Computed values

N7 Sc6 (P-3m1) was studied in r2SCAN, where its bulk modulus equals 202 GPa.

LiScAl2 (P4/mmm) was studied in r2SCAN+rVV10, where its bulk modulus equals 67 GPa.

Within r2SCAN+rVV10, In4GaN5 (Pna21) is found to have a bulk modulus of 154 GPa.

Within PBEsol, HfZrAl6 (P4/mmm) is found to have a bulk modulus of 110 GPa.

Al1 Be1 Cr1 Se4 (Imma) was studied in r2SCAN, where its bulk modulus equals 81 GPa.

Na2ZnSn4Ge (Cc) was studied in r2SCAN, where its bulk modulus equals 42 GPa.

As1 Mg1 P1 Sn1 (Pna2<sub>1</sub>) was studied in r2SCAN, where its bulk modulus equals 58 GPa.

Within r2SCAN+U, ordered K<sub>1.8</sub>Na<sub>0.2</sub>NiO<sub>2</sub> (I4) is found to have a bulk modulus of 35 GPa.

ordered CaTa<sub>0.75</sub>Nb<sub>0.25</sub>N<sub>2</sub> (P2/m) was studied in r2SCAN, where its bulk modulus equals 207 GPa.

Within r2SCAN+rVV10, Na1 Sn1 Te3 Y1 (Imm2) is found to have a bulk modulus of 38 GPa.

B6 Co20 Ta2 V1 (Fm-3m) was studied in r2SCAN, where its bulk modulus equals 221 GPa.

B1 F1 O4 S1 (P3) was studied in r2SCAN, where its bulk modulus equals 28 GPa.

Within r2SCAN+U, Ni1 O9 P2 W1 (Pnma) is found to have a bulk modulus of 41 GPa.

O6 Sc10 Se9 (C2/m) was studied in r2SCAN+rVV10, where its bulk modulus equals 92 GPa.

Ni3 O14 Pb1 Y4 (R-3m) was studied in r2SCAN+U, where its bulk modulus equals 193 GPa.

Within r2SCAN, lanthanum arsenate (I4<sub>1</sub>/amd) is found to have a bulk modulus of 117 GPa.

Within r2SCAN, Cu3 Gd2 Mn2 Ni5 (Cmc2<sub>1</sub>) is found to have a bulk modulus of 128 GPa.

Within r2SCAN+rVV10, Li2 Mg1 Se2 (P4<sub>2</sub>/nmc) is found to have a bulk modulus of 41 GPa.

Se5S (C2/c) was studied in r2SCAN+rVV10, where its bulk modulus equals 17 GPa.

TlHg3Cd3SnAs3Se12 (P1) was studied in r2SCAN+rVV10, where its bulk modulus equals 25 GPa.

Within r2SCAN, Ac1 H1 O1 (F-43m) is found to have a bulk modulus of 96 GPa.

Within r2SCAN+rVV10, Bi3 Li1 Te2 (R-3m) is found to have a bulk modulus of 33 GPa.

Ag1 La1 Pd4 (Cmmm) was studied in r2SCAN, where its bulk modulus equals 127 GPa.

As2 Be5 Se4 Si1 (P-4m2) was studied in r2SCAN+rVV10, where its bulk modulus equals 83 GPa.